1. monoclinic HfO2 in P2_1/c, monoclinic, complex of substitutional C on the O site and substitutional C on the O site (C_{O}–C_{O}), charge -1, spin 1/2, on the O site with 4 Hf at a mean 2.20 Å and the O site with 3 Hf at a mean 2.08 Å, about C1 symmetry, nucleus: Hf with 6 O at 2.02 to 2.51 Å and 1 C at 2.23 Å, 2.23 Å from the atom with the most spin: HSE06 (remark: hardly checked against measurements for such a metal; the orbital term is left out, and may be large; the isotropic part lacks core polarization) ¹⁷⁷Hf principal hyperfine coupling constant (smallest in magnitude) -21.4 MHz, ¹⁷⁷Hf principal hyperfine coupling constant (middle by magnitude) -27.8 MHz, hafnium-177 hyperfine interaction tensor eigenvalue farthest from zero -31.6 MHz